Calculated properties

Q: What does rev-vdW-DF2 give for the reaction CHNC(CH3)NC* + O* → CNC(CH3)NC* + OH* on the Ru(0001) surface?
A: The breaking C-H bond distance at the TS is 1.48 Å, the d_TS(H-O), forming bond is 1.30 Å, the imaginary frequency of the transition state (magnitude, rigid slab) is 1611 cm⁻¹, the net adsorbate charge at the transition state from Bader analysis is -1.69 e and the ZPE correction to E_a,fwd is -0.17 eV.

Q: What does ωB97X-D3(BJ) give for gaseous Si(OH)2 (name: dihydroxosilicon)?
A: The zero-point energy is 0.771 eV, the lowest vibrational frequency in the harmonic approximation is 331 cm⁻¹ and the highest harmonic vibrational frequency is 3901 cm⁻¹.

Q: What does ωB97X-D3(BJ) give for the transition state of the gas-phase reaction MoOF4 + Si(OH)(OSiH3)3 → MoO(OSi(OSiH3)3)F3 + HF (singlet path; second reactant: a molecular model of a lone silanol; surface modeled: silica)?
A: The length of the breaking Mo–F bond is 2.17 Å, the breaking-bond Mo-F MBO is 0.45, the length of the breaking H–O bond is 1.16 Å, the breaking-bond H-O MBO is 0.49, the bond-forming Mo···O distance is 2.04 Å and the Mo–O Mayer bond order (forming bond) is 0.63.

Task: estimate the LC-ωPBE-D3(BJ)/SMD//B3LYP-D4 result for the aqueous cleavage of the Si-C bond of Si(OH)3-C2H5 (a cluster model of a low-k film, as made or after a plasma) by water (3 further explicit waters, in pure water, dissociative path) (remark: this method missed its lab check; no saddle was found, so a constrained structure stands in for it).
Answer: Gibbs free energy of TS2 (Si–O bond formation) relative to the separated reactants at 25 °C 140.0 kJ/mol